DFT results

formula; system; functional; remark; equilibrium charge state for EF = E_VBM of a-InGa₃Zn₂O₈ [e]; most stable charge state when EF lies at the CBM of a-InGa₃Zn₂O₈ [e]
substitutional W on an Ga site near the amorphous Al₂O₃/amorphous InGa₃Zn₂O₈ interface; z = 0.6 Å into a-InGa₃Zn₂O₈ (z = 0 at interface 1), bonding neighbors: 4 O; TASK; "one site in one model; shallow levels aren't counted; includes a wider rearrangement of the stack; a lower state of another sort isn't counted"; 3; 1